Computed values

r²SCAN+rVV10 gives a Cl atom (bonded to B; accepting 2 H bonds from N; one of 3 alike) of intact adsorbed BCl3 on (111)-oriented TiN with one NH on every N site of the next growth layer (coverage 1.08 per nm²) (remark: an idealized termination) a Cl-B bond distance of 1.90 Å, a shortest d(H···A) of the accepted N–H···A hydrogen bonds of 2.24 Å and a height z (z = 0 at the top heavy atom of the adsorbate-free surface) of 2.7 Å.